First-principles data

According to HSE06-D3(BJ)//r2SCAN+rVV10, the etch step CCl4(g) → CCl3 (near the surface, with no covalent bond to it) + Cl (on 2 Hf), where the CCl3 is held as a cation (CCl4 breaking its C-Cl bond) on bare monoclinic HfO2(001) (1.06 nm² cell) (remark: not checked against measurements; the surface is metastable, as it has a lower form) has an adsorption energy before reaction (negative if bound) of -0.68 eV.
At the r2SCAN on HSE06 geometries level, interstitial Si in zinc-blende SiGe (F-43m) (an ordered alloy, charge -1, spin 1/2, about C1 symmetry, nucleus: Si with 4 Ge at 2.38 to 2.40 Å, 5.17 Å from the atom with the most spin, the lower in isotropic coupling's size of 2 such) (remark: the state is in doubt; probably depends on the cell's size) shows a net spin on the atom (in its Voronoi cell) of 0.012 electrons.
At the r2SCAN meta-GGA level, an O atom (of a hydroxyl; neighbours Ga at 1.86 Å (which has 4 O), Zn at 1.95 Å (2 O); H at 0.993 Å; 0.99 Å from the defect) at interstitial H (charge -1; as a hydroxyl; nearest metals Ga at 2.4 Å, Zn at 2.5 Å, Ga at 2.5 Å, Zn at 2.7 Å and Zn at 2.8 Å) in amorphous InGaZnO<sub>4</sub> quenched at 3 K/ps (remark: such values missed their lab check; a learned potential made the glass; it may ionize in a larger cell; metals trap two of the electrons, and in HSE06 such forms are almost never as stable as charge +1; includes a lasting rearrangement of the glass; the sign means little, as η is near 1) shows a quadrupole coupling C_Q of ¹⁷O of -5.84 MHz and a field-gradient asymmetry η of 0.96.
At the RPBE//rev-vdW-DF2 level, the reaction Si2H6* → 2 SiH3* on Si-terminated C54-TiSi2(111) precovered with 3.7 N(CH3)2 per nm² (supercell area of 1.36 nm²) (remark: not checked against measurements; an adsorbed state may be short-lived; it may split as it lands) shows a reaction energy (each species adsorbed separately) of 0.97 eV.
According to scalar-relativistic r2SCAN, a two-atom system of uncharged Na and Nb in free space (most stable electronic state found within the spin-unrestricted approach) has an expectation value of S² (0.5 Å apart) of 2.01, an expectation value of S² (0.6 Å apart) of 0.00, an expectation value of S² (0.7 Å apart) of 0.00, an expectation value of S² (0.8 Å apart) of 0.00, an expectation value of S² (0.9 Å apart) of 0.00 and an expectation value of S² (1 Å apart) of 0.00.
At the ωB97X-D3(BJ) level, the transition structure for formation of MoO(CH<sub>3</sub>)Cl<sub>3</sub> and Al(CH<sub>3</sub>)<sub>2</sub>Cl via gas-phase ligand exchange of MoOCl<sub>4</sub> with Al(CH<sub>3</sub>)<sub>3</sub> (step 2 of 2 on the singlet surface) shows a Mo-Cl distance (bond that the reaction breaks) of 2.80 Å, a Mo-Cl Mayer bond order (bond that the reaction breaks) of 0.40, a Al-C distance (bond that the reaction breaks) of 2.33 Å, a Al-C Mayer bond order (bond that the reaction breaks) of 0.26, a Mo-C distance (bond that the reaction forms) of 2.26 Å and a Mo-C Mayer bond order (bond that the reaction forms) of 0.89.
At the DFT (PBEsol) level, the Σ3 (111)[1-10] symmetric tilt grain boundary in bcc Mo (extension normal to the interface at 0 K, in-plane cell vectors frozen, 30-site bicrystal, minimum width 4.5 Å, interfaces 14 Å apart, 450 eV kinetic energy cutoff, strain relative to the solute-free bicrystal length, tensile stress positive) shows a normal stress (at 18% strain) of 36.3 GPa, a normal stress (at 21% strain) of 38.6 GPa and a normal stress (at 22.5% strain) of 39.5 GPa.
According to PW6B95-D3(BJ)//ωB97X-D3(BJ), the gas-phase protolysis TiF4 + H2O2 → Ti(OOH)F3 + HF (remark: the same calculation in ωB97M-V missed its lab check on activation energies) has an activation enthalpy at 298 K (from separated reactants, singlet path) of 25.8 kJ/mol.